Simulation summary

| formula | case | theory | ⟨u⟩ |
|---|---|---|---|
| wurtzite AlN with 12.5% Ca on the cation sublattice compensated by V_N on 4.17% of N sites | zero stress, one Al$_{42}$Ca$_{6}$N$_{46}$ special quasirandom structure (SQS) | r2SCAN+rVV10 | 0.3939 |